First-principles data

crystal	space group	method	remark	result
Mn3B2	P4/mbm	DFT (PBEsol)	-	c13 220.0 GPa; c33 392.0 GPa; c44 231.6 GPa; largest local spin magnetic moment μ_spin 1.347 Bohr magnetons; ν (Hill average) 0.252; aggregate compressional wave velocity VP 8.441 km s⁻¹
Ti5Co7	P-3m1, #164	DFT (r2SCAN)	doubtful	c13 102.1 GPa; c33 249.8 GPa; c44 31.37 GPa; largest local spin magnetic moment μ_spin 1.716 Bohr magnetons; ν (Hill average) 0.367; aggregate compressional wave velocity VP 5.545 km s⁻¹
CdAt2	R-3m	DFT-LDA	-	c13 10.59 GPa; c33 23.42 GPa; c44 5.85 GPa; ν (Hill average) 0.298
Sc2SbS	R3m, #160	DFT (PBEsol)	-	c13 80.02 GPa; c33 156.3 GPa; c44 70.55 GPa; ν (Hill average) 0.318; aggregate compressional wave velocity VP 5.138 km s⁻¹; vt (polycrystal) 2.656 km s⁻¹
MgCdZnSe3	P6_3mc, #186	DFT (PBEsol)	-	c13 36.65 GPa; c33 92.46 GPa; c44 14.46 GPa; ν (Hill average) 0.353; aggregate compressional wave velocity VP 4.002 km s⁻¹; vt (polycrystal) 1.909 km s⁻¹
MgIrZn	I4mm, #107	DFT (PBEsol)	-	c13 91.30 GPa; c33 121.1 GPa; c44 95.79 GPa; ν (Hill average) 0.266; aggregate compressional wave velocity VP 4.359 km s⁻¹; vt (polycrystal) 2.462 km s⁻¹
K2MgSnTe4	I-42m	SOGGA	-	c13 9.48 GPa; c33 52.07 GPa; c44 11.21 GPa; ν (Hill average) 0.243; aggregate compressional wave velocity VP 2.780 km s⁻¹; vt (polycrystal) 1.619 km s⁻¹
Na2InGaSe4	I-4, #82	DFT (PBEsol)	-	c13 24.97 GPa; c33 22.07 GPa; c44 14.17 GPa; ν (Hill average) 0.365; aggregate compressional wave velocity VP 3.008 km s⁻¹; vt (polycrystal) 1.386 km s⁻¹